First-principles data

Q: What does r²SCAN+U give for cubic Rb2CuFeCl6 (#225)?
A: The m*_DOS (electrons) is 3.3 m0, the CB effective density of states at 300 K is 1.5e+20 cm⁻³, the energy difference from the first conduction band to the next with the same spin is 0.37 eV, the hole effective mass m_h* is 0.60 m0, the effective hole mass for density of states calculations is 1.3 m0 and the 300 K effective density of valence-band states N_V is 3.5e+19 cm⁻³.

Task: estimate the r2SCAN result for orthorhombic NaB13C2 (#74).
Answer: calculated bandgap 2.75 eV

Task: estimate the r²SCAN+U+rVV10 result for monoclinic TlFeScCl6 (#5).
Answer: Fe spin moment magnitude (with SOC) 3.62 μ_B

Task: estimate the r²SCAN+rVV10 result for triclinic C16H13Cl5CoN4 (#2).
Answer: occupation n_1s per H atom 0.6, occupied H 1s band center relative to the valence band maximum -7.33 eV, occupation n_3p per Cl atom 5.7 and occupied Cl 3p band center relative to the valence band maximum -2.30 eV

Q: What does r2SCAN give for orthorhombic MnPd5Pt6 (#71)?
A: The magnetization M is 0.00 μB/atom.

Task: estimate the r2SCAN result for double perovskite Ba2TmSbO6.
Answer: average partial charge on barium by Bader partitioning 1.58 e, average partial charge on thulium by Bader partitioning 2.19 e, average partial charge on antimony by Bader partitioning 3.05 e and average partial charge on oxygen by Bader partitioning -1.40 e

Task: estimate the r2SCAN result for AuCr4S8 (F-43m).
Answer: color coordinate L* 60, CIELAB red-green coordinate a* -3, yellowness (b*) -9 and CIELAB chroma C* 9

Task: estimate the r2SCAN result for monoclinic Ca4PtN (#15).
Answer: V/N 24.7 Å^3/atom